First-principles data

Calculations on a neutral vacancy on the O sublattice (next to 1 Hf and 3 Sn) in HfSnO$_4$ (P2$_1$/m) (24-atom host supercell, chemical potentials taken from the elemental phases) with MACE-MPA-0 (machine-learned potential) yield a defect formation energy of 3.94 eV.

With DFT (LDA), we obtain for a (001)-oriented surface of B20 manganese monogermanide (thickness t = 9.5 Å) a magnetic moment per atom of 1.00 μB/atom.

With r2SCAN+rVV10, we obtain for a neutral vacancy on the Ca sublattice in CaMnSi (P4/nmm) (24-site supercell) an electronic DOS in a window of about ±0.4 eV centered on the Fermi energy of 0.654 states/eV per atom, a degree of spin polarisation around E$_F$ of -19.77 %, a net μ$_{spin}$ per cell of 21.42 μ_B and a largest atomic spin magnetic moment of 2.769 μ_B.

With DFT (LDA), we obtain for a (001)-oriented surface of silicon (Si) (Ia-3) (H-capped slab of thickness 13.3 Å) an IP of 4.17 eV.

Calculations on a (001)-oriented surface of alpha-cristobalite silica (thickness t = 5.2 Å) with MACE-MPA-0 (machine-learned potential) yield a surface energy per unit area of 1.90 J/m². Measurements on SiO2 (phase not stated) find a mean surface energy of 0.3 J/m².

Calculations on a (11-20)-oriented surface of GaAlP$_2$ (R3m) (thickness t = 7.7 Å) with PW91 yield an IP of 5.63 eV.

Calculations on a (100)-oriented surface of Hf$_5$C$_2$N$_3$ (R-3m) (thickness t = 11.1 Å) with DFT-PBEsol yield a work function Φ of 4.48 eV.

Calculations on substitutional Ta on the W site (next to 4 Mo and 4 W) in WMo (C2/m) (sublattice concentration 1/12) with DFT-r2SCAN yield a unit cell dimension a of 9.999 Å, a lattice parameter b of 3.164 Å, a c of 8.959 Å, an average of the 8 shortest interatomic distances from the doping site of 2.759 Å and a relative variation of the volume per atom of 0.470 %.